First-principles data

Crystal, Symmetry, System, Functional, Remark, Isotropic ⁶⁹Ga hyperfine coupling a [MHz], Axial ⁶⁹Ga hyperfine coupling b (A∥ = a + 2b) [MHz]
zinc blende GaP, F-43m, "gallium-site cadmium neighboring a phosphorus-site vacancy, charge +1, spin 1/2, about Cs symmetry, nucleus: Ga with 4 P at 2.36 to 2.39 Å, 3.68 Å from the atom with the most spin, mean of 2 alike, the lower in isotropic coupling's size of 2 such", r2SCAN on HSE06 geometries, this charge is never the stable one; the isotropic part lacks core polarization; in a test radical the isotropic part was over 25% off the all-electron value, 15.3, 2.11
alpha-GaN, -, "gallium-site lithium neighboring nitrogen-site oxygen, charge +1, spin 1, about C1 symmetry, nucleus: Ga with 4 N at 1.93 to 1.95 Å, 1.95 Å from the atom with the most spin, the highest in isotropic coupling's size of 3 such", PBEsol on HSE06 geometries, the isotropic part lacks core polarization, -35.8, 1.36
ZB GaAs, -, "arsenic antisite on the gallium site neighboring hydrogen in an interstitial position, charge 0, spin 1/2, about C3v symmetry, nucleus: Ga with 4 As at 2.45 Å, 6.08 Å from the atom with the most spin, mean of 3 alike", HSE06, "this charge is never the stable one; rough, as it's sensitive to the k-mesh; the isotropic part lacks core polarization", 11.0, 1.30
monoclinic Ga2O3, -, "gallium-site lithium neighboring gallium-site zinc, charge 0, spin 1/2, on the Ga site with 4 O at a mean 1.84 Å and the Ga site with 4 O at a mean 1.84 Å, about C1 symmetry, nucleus: Ga with 4 O at 1.83 to 1.86 Å, 3.2 Å from the atom with the most spin", HSE06, the isotropic part lacks core polarization, -41.1, 0.68